Computed values

Within DFT (PBEsol), monoclinic (P21/c) ZrO2 with Ga on 6.25% of the cation sites and compensating vacancies on 1.56% of the O sites (clamped to the polar phase's (111) plane at +2% biaxial strain, in its own lowest orientation, one quasi-random Zr30Ga2O63 cell) (remark: not checked against measurements; functionals disagree widely) is found to have a direction-averaged clamped-strain static permittivity of 23.3, an out-of-plane static dielectric constant (constant strain, long axis ~55° and twofold axis ~55° from the film normal, normal inside the obtuse angle) of 23.7, an ε_min^S (static, smallest principal value) of 20.6, a middle eigenvalue of the static dielectric tensor at fixed strain of 22.9 and a maximum principal static dielectric constant, strain-clamped of 26.3. SrIr2B2 (strontium iridium boride) (Fddd) (r2SCAN-optimized geometry with lattice parameters a < b < c) was studied in hybrid DFT (HSE06), where its average carrier speed at the Fermi level equals 5.17 ×10⁵ m/s. Within LAK on r²SCAN geometries, an O atom (bonded to 3 Ga; 3.56 Å from the defect) at interstitial H (charge +1; as a hydroxyl; nearest metals Ga at 2.3 Å, Zn at 2.6 Å, Ga at 2.9 Å, In at 3.1 Å and Ga at 3.2 Å) in amorphous In-Ga-Zn oxide (In:Ga:Zn = 2:2:1) (remark: such values missed their lab check; a learned potential made the glass; includes a lasting rearrangement of the glass) is found to have a C_Q(¹⁷O) of 5.51 MHz. GaN in the NaCl (B1) structure containing 33.3% yttrium on the metal sites (relaxed lattice parameters and positions (zero stress), one Ga32Y16N48 SQS, no configurational averaging) was studied in DFT (PBEsol) (remark: the same calculation in r2SCAN+rVV10 missed its lab check), where its energy above the wurtzite phase equals 373.4 meV per formula unit. Within rev-vdW-DF2, CH3C/Al3Sc(111) with mixed Al/Sc termination is found to have a minimum adsorbate–surface C–Al distance of 1.96 angstrom, a minimum adsorbate–surface C–Sc distance of 2.19 angstrom, a minimum adsorbate–surface H–Sc distance of 2.17 angstrom, a length of the C–C bond in the adsorbed state of 1.50 angstrom and a longest C-H bond length in the adsorbate of 1.15 angstrom. A C atom (bonded to H, N and 2 C; one of 2 alike) of gaseous (diisopropylamino)silane (SiH3(NiPr2)) (isolated molecule) was studied in PBEsol ΔSCF on r²SCAN+rVV10 geometries, where its C 1s XPS binding energy on the vacuum scale with single-line experimental calibration equals 291.39 eV and its XPS chemical shift of C 1s vs. C bonded to 4 H in CH4(g) equals 0.55 eV. Within r²SCAN+rVV10, a C atom (in C4H10Al; bonded to 2 H, C and Al; one of 2 alike) of reacted AlEt3 (split into C4H10Al (on Ge) and C2H5 (on Si)) on Si0.5Ge0.5(100)-(2×1), with one H on each dimer atom (coverage 0.82 per nm²) (remark: one random arrangement of the alloy; other products may be lower) is found to have an internuclear distance of the carbon-hydrogen bond of 1.10 angstrom, a d_C-C of 1.54 angstrom, an internuclear distance of the carbon-aluminum bond of 1.97 angstrom and a perpendicular height above the outermost heavy atom of the adsorbate-free substrate of 3.5 angstrom. Within r²SCAN+rVV10, an F atom (in F3W; bonded to W, and to Mo of the surface; one of 2 alike) of the adsorbed product of the step WF4* → WF3* + F* (earlier: WF6 dissociates at its bond to F, then the fragment gives F to the face) on bare (110)-oriented molybdenum surface (at a coverage of 0.89/nm²) (remark: the product may have lower forms) is found to have an internuclear distance of the fluorine-tungsten bond of 1.99 angstrom, a bond length between adsorbate F and surface Mo of 2.16 angstrom and a perpendicular height above the outermost heavy atom of the adsorbate-free substrate of 2.2 angstrom. Sb incorporated on the P sublattice (Sb_P) in zinc-blende gallium phosphide (F-43m) (1 × 10²⁰ neutral defects per cubic centimeter) was studied in HSE06 (partly with r²SCAN force constants) + T-matrix and Boltzmann transport (remark: the same calculation in r2SCAN missed its lab check), where its κ_ph at T = 200 K equals 63.7 W m-1 K-1, its κ_ph at T = 400 K equals 34.6 W m-1 K-1 and its κ_ph at T = 600 K equals 24.5 W m-1 K-1. The reaction Zr* + F* + SiBr4(g) → ZrBr* + SiFBr3(g) at a top Zr atom (originally bonded to 6 F) on (-111) surface of β-ZrF4 (in-plane supercell area: 1.80 nm2) was studied in ωB97M-V//r²SCAN+rVV10 (remark: not checked against measurements), where its energy change on ligand uptake equals -0.23 eV. Within r²SCAN+rVV10, a fully strained (unrelaxed in-plane) epitaxial Ta layer on Al(100) (1 ML film) is found to have a vacuum level relative to the Fermi level of 5.41 eV, a d_min between first-ML atoms and substrate Al of 2.79 angstrom, an absolute value of the Hirshfeld-projected spin moment per atom, top layer of 0.00 μ_B and a d-band center of the topmost atomic layer (E_F = 0) of 0.80 eV. the gas-phase dissociative ionization e⁻ + MoMeF → MoMe + F⁺ + 2 e⁻ was studied in ωB97M-V//ωB97X-D3(BJ) (remark: not checked against measurements), where its reaction threshold energy from thermochemistry at 0 K equals 22.66 eV. Ta incorporated on the Al sublattice (Ta_Al) in 2H-aluminum nitride (neutral charge state, spin moment 2 μ_B, defect density 1×10²⁰ cm⁻³) was studied in PBEsol (partly with r²SCAN force constants) + T-matrix and Boltzmann transport (remark: the same calculation in r2SCAN missed its lab check; leaves out scattering by the defect's spin or reorientation), where its mean inverse phonon lifetime at 2 THz from defect-induced force-constant changes alone equals 0.52 ns⁻¹, its mean inverse phonon lifetime at 3 THz from defect-induced force-constant changes alone equals 3.0 ns⁻¹, its mean inverse phonon lifetime at 4 THz from defect-induced force-constant changes alone equals 12 ns⁻¹, its mean inverse phonon lifetime at 6 THz from defect-induced force-constant changes alone equals 110 ns⁻¹, its mean inverse phonon lifetime at 8 THz from defect-induced force-constant changes alone equals 80 ns⁻¹ and its mean inverse phonon lifetime at 12 THz from defect-induced force-constant changes alone equals 58 ns⁻¹. Co substituting for Si at the Σ9 (221)[1-10] symmetric tilt grain boundary in fluorite CoSi2 (one antisite atom per 1.27 nm²) was studied in RPBE (remark: not checked against measurements; a lower, rearranged form isn't counted), where its Rice-Wang embrittlement energy per antisite atom, negative if embrittling, antisite atom at the most stable site of either fracture surface equals -0.18 eV. the aqueous half-reaction [VF(H2O)5]²⁺ + e⁻ ⇌ [VF(H2O)5]⁺ was studied in ωB97M-V/SMD//B3LYP-D4 with no outer waters and a literature proton hydration energy (remark: this method missed its lab check; the method's mean absolute error on like measurements is 0.49 V), where its standard redox potential (vs. SHE) equals 0.00 V. Within r²SCAN ΔSCF on r²SCAN+rVV10 geometries, a surface Ru atom (bonded to 6 Al and 4 Ru, and to C of the adsorbate; 0.1 Å above the adsorbate-free surface's top heavy atom; one of 2 alike) beside reacted CF2 (split into CF (on Ru) and F (on Al)) on clean RuAl(110) surface (at a coverage of 1.00/nm²) (remark: its lab check passed, but had no case like this; its calibration, in a metal, may not carry over; other products may be lower) is found to have a Ru 3d5/2 core-electron binding energy (CEBE) from E_F on a scale anchored to one measured line of 279.13 eV. Within B2GP-PLYP-D3(BJ)//ωB97X-D3(BJ), the process Mn(O2CH)2(g) + e⁻ → Mn(O2CH)(g) + O2CH⁺(g, rearranged) + 2e⁻ (remark: not checked against measurements) is found to have a reaction threshold energy from thermochemistry at 0 K of 12.42 eV. Within transition-state theory on optB88-vdW//r²SCAN+rVV10, the reaction RuO4 → RuO4* (in which the surface's Si-N bond parts) at a full inhibitor layer of methanesulfonic acid (bound by MeSO3H + NH2* → CH3SO3* + NH3; 3.4 per nm²) on amorphous Si3N4 with 4.3 NH2 and 4.3 NH per nm² (1.16 nm² cell, gas at 10 Pa) (remark: not checked against measurements; a structure isn't fully relaxed; from a constrained structure, not a true saddle; its edge-sharing tetrahedra may be unusually reactive; its electronic state is in doubt; one patch of a glass that a learned potential made; other bonds change too; the slab has a lower form; with estimated vibrations) is found to have a log k (base 10, k in s⁻¹) for the surface reaction from the adsorbed state at 250 °C of -43.1. Within DFT (r2SCAN), the Σ99 (771)[1-10] symmetric tilt grain boundary in diamond-cubic Ge (remark: not checked against measurements; a lower structure may exist; may depend on the cell's size) is found to have a W_sep (to plain, relaxed crystal faces) of 2.04 J/m^2. the intermediate in the aqueous cleavage of the Si-C bond of Si(OH)3-CH3 (a cluster model of a low-k organosilicate) by F⁻ with NH4⁺ (3 further explicit waters, etchant at 1 mol/L, its parts already together, associative path; at this point: adduct) was studied in ωB97M-V/SMD//B3LYP-D4, where its Si–C(leaving group) Wiberg bond index equals 0.76, its IAO charge on the central Si atom equals 1.81 e, its leaving C atom charge (IAO) equals -0.93 e and its Wiberg bond index of the newly formed Si–F bond equals 0.38. w-ZnO:Mg with Mg at 33.3% of cation sites ((0001) film, in-plane biaxial strain 0%, a single quasi-random Zn32Mg16O48 configuration) was studied in DFT (r2SCAN) (remark: not checked against measurements), where its thickness-mode electromechanical coupling coefficient kt² equals 11.8 %. An O atom (bonded to 1 In and 2 Zn at 1.89 to 2.12 Å) in amorphous In-Zn-O with In:Zn = 1:3 (non-defective cell, melt-quench realization 4) was studied in LAK on r²SCAN geometries (remark: such values missed their lab check; a learned potential made the glass), where its C_Q(¹⁷O) equals -3.46 MHz. A Si atom (bonded to 1 O at 1.66 Å, 1 Ge at 2.32 Å and 2 Si at 2.33 to 2.60 Å; 1.4 Å from the defect's centre; 0.9 Å into the Si0.75Ge0.25 from the interface) at an O vacancy (charge 0; 0.3 Å into the Si0.75Ge0.25 from the interface) in a stack of SiO2 on (001)-oriented Si0.75Ge0.25 strained to match the silicon lattice was studied in r²SCAN ΔSCF on HSE06 geometries (remark: atoms' shifts narrowly missed their lab check; one small model of the interface; the alloy is an ordered stand-in; the frozen core made Si's shifts 12% too large in test molecules), where its shift in the silicon 2p core-electron binding energy from its mean inside the pristine Si0.75Ge0.25 equals 0.91 eV. Within DFT (r2SCAN), Fe incorporated on the Si sublattice (Fe_Si) in α-quartz silica (P3_221) (ground-state configuration in each charge state) (remark: not checked against measurements) is found to have a defect relaxation volume for q = 0 of 7.5 Å^3. Within PBE0-D3(BJ)//ωB97X-D3(BJ), gaseous NiH(acac) (name: (acetylacetonato)hydridonickel) (remark: the singlet is spin-contaminated, so the true gap may differ much) is found to have an E_el(S = 0) − E_el(S = 1) of 0.35 eV. Within ωB97M-V/SMD//B3LYP-D4, the second transition state for Sn–O bond cleavage in Sn(OH)3-OSn(OH)3 (SnO2 cluster model) by H3PO4 in aqueous solution (3 further explicit waters, etchant at 1 mol/L, a path on which the metal first binds the new group; at this point: 2 H transfers) is found to have a Sn–O(leaving group) Wiberg bond index of 0.36, an IAO charge on the central Sn atom of 1.96 e and a leaving O atom charge (IAO) of -0.84 e. Within DFT (r2SCAN), an O atom (bonded to 1 In and 2 Ga; 3.85 Å from the defect) at interstitial H (charge -1; as H on metal; nearest metals Zn at 1.6 Å, In at 2.1 Å, Zn at 2.8 Å, In at 3.0 Å and Ga at 3.3 Å) in amorphous InGaZnO4 (remark: not checked against measurements; a learned potential made the glass; usually not the lowest form at this charge; without the cell's charged background, about 0.2 eV higher per unit of positive charge; with the core hole its sign may differ) is found to have an initial-state oxygen 1s core-electron binding energy minus its mean value in the film without defects of 0.14 eV and an initial-state O 1s core-level binding energy shift relative to the same atom in the defect-free structure of 0.04 eV. Within DFT (r2SCAN), an interstitial N2 molecule in amorphous In-Ga-Zn oxide (In:Ga:Zn = 2:3:1) (charge 0, as an N2 molecule, with N bonded to no metal, and N bonded to no metal) (remark: a learned potential made the glass) is found to have a N–N bond distance of 1.095 angstrom, a maximum harmonic wavenumber ν̃_max of the defect atoms, host held fixed of 2365 cm-1 and a mean Bader charge on those nitrogen atoms of -0.06 e. Within ωB97M-V/SMD//B3LYP-D4 with no outer waters, [Co(C4H4NO2)(H2O)5]⁺(aq) (octahedral, quartet, ligand bound by 1 amide N; ligand, in any protonation state: succinimidate) is found to have a Wiberg bond order from Co to the ligand's amide N of 0.23, a smallest Wiberg bond order among the Co–OH2 bonds of 0.14 and a greatest Co–O_w Wiberg index among the water ligands of 0.16. One H2 molecule in non-crystalline GeS2 (closest guest–host pair H···S at 2.56 Å, in one cell's bottleneck centred 2.27 Å from the nearest atom of the glass without the guest) was studied in rev-vdW-DF2 on r²SCAN+rVV10 geometries (remark: not checked against measurements; a learned potential made the glass; the top is approximate, as no saddle converged), where its activation energy for permeation, from the gas phase to the top of the easiest path through the glass equals 0.29 eV and its energy barrier for diffusion along the easiest path through the glass (highest point minus lowest-energy site) equals 0.42 eV. the gas-phase reaction ZnH(NEt2) → Zn + HNEt2 was studied in transition-state theory on r²SCAN-D4//PBE0-D3(BJ) (remark: not checked against measurements), where its log10 k_uni (s⁻¹) in the high-pressure limit at 200 °C equals -12.5, its log10 k_uni (s⁻¹) in the high-pressure limit at 300 °C equals -8.0 and its log10 k_uni (s⁻¹) in the high-pressure limit at 400 °C equals -4.8. tantalum at the Σ13 (31-40)[0001] symmetric tilt boundary of hexagonal close-packed Ru (solute replacing Ru at 2.2 Å from the GB plane, coverage of 1 atom per 0.83 nm²) was studied in DFT (r2SCAN) (remark: this method missed its lab check), where its ΔE_seg (bulk Ru substitutional reference, negative = exothermic segregation) equals -0.44 eV.